Simulation summary

* O dangling bond with one Si back-bond near the SiO2/Si0.5Ge0.5(001) interface, with the Si0.5Ge0.5 strained to Si, 5.3 Å into the amorphous SiO2 from interface 1, total charge 0, reaction: O-H → bare O + H on a nearby anion: DFT-r2SCAN (remark: one path at one site in one model; not checked against measurements) energy barrier from the initial state to the transition state 2.89 eV, reverse barrier 0.45 eV, energy of the final state relative to the initial state 2.43 eV
* ordinary Al–O bond near the interface between the Al2SiO5 film and the GaN(0001) surface, 1.4 Å into the amorphous Al2SiO5 from interface 1, the Ga face, (0001), of GaN against Al2SiO5, total charge 0, reaction: among the atoms of Al-O + HF, a step that breaks O-H, O-Al, O-Al, Al-F, Al-O and Al-F and forms O-H, Al-O, Al-F and Al-O: RPBE (remark: one path at one site in one model; a more direct path may be much lower; an end point may not be fully relaxed; more than one step, with one saddle converged; not checked against measurements) energy barrier from the initial state to the transition state 0.83 eV
* oxygen vacancy near the interface between amorphous Al2O3 and SnO(001), 1.7 Å into the amorphous Al2O3 from interface 1, total charge 0, reaction: the O vacancy + H2 → 2 H on its cations: RPBE (remark: one path at one site in one model; not checked against measurements) energy barrier from the initial state to the transition state 0.74 eV, reverse barrier 1.36 eV, energy of the final state relative to the initial state -0.62 eV
* threefold-coordinated Si atom (O_3≡Si•) near the interface of SiO2 on Si(001) (model 4), 3.3 Å into the amorphous SiO2 from interface 1, total charge 0, reaction: Si• + HF → Si-F + H: DFT-HSE06 (remark: one path at one site in one model; the released atom ends up bonded, not free; the reactants have a lower arrangement; not checked against measurements) energy barrier from the initial state to the transition state 0.70 eV
* an O vacancy near the interface of Al2O3 on cation-terminated In0.5Ga0.5As(001), 0.0 Å into the amorphous Al2O3 from interface 2, the lower cation-terminated (001) face of In0.5Ga0.5As against Al2O3, total charge +1, reaction: H in the O vacancy → the vacancy + H on a nearby anion: DFT-HSE06 (remark: one path at one site in one model; not checked against measurements) energy barrier from the initial state to the transition state 1.92 eV
* a C dangling bond (backed by three Si) near the interface of Al2O3 on 4H-SiC(0001), 0.9 Å into the 4H-SiC from interface 2, the C face, (000-1), of 4H-SiC against Al2O3, total charge 0, reaction: C-H + H′2 → C-H′ + HH′: HISS (remark: one path at one site in one model; more than one step, with one saddle converged; the same calculation in HSE06 missed its lab check) energy barrier from the initial state to the transition state 1.72 eV, reverse barrier 1.74 eV
* N dangling bond bonded to two Si and one Al, close to the interface of Si3N4 on polar Al0.25Ga0.75N faces, 1.2 Å into the amorphous Si3N4 from interface 1, the metal face, (0001), of Al0.25Ga0.75N against Si3N4, total charge 0, reaction: N-H → bare N + H on a nearby anion: RPBE (remark: one path at one site in one model; not checked against measurements) energy barrier from the initial state to the transition state 0.52 eV, reverse barrier 0.61 eV, energy of the final state relative to the initial state -0.10 eV
* Si dangling bond (three C back bonds) near the interface of SiO2 with the polar faces of 4H-SiC, 0.8 Å into the 4H-SiC from interface 1, the Si face, (0001), of 4H-SiC against SiO2, total charge 0, reaction: among the atoms of Si-H + H2S, a step that breaks Si-H and S-H and forms Si-H, Si-S and O-H: r²SCAN+rVV10 (remark: one path at one site in one model; a more direct path may be much lower; not checked against measurements) energy barrier from the initial state to the transition state 1.40 eV, reverse barrier 0.44 eV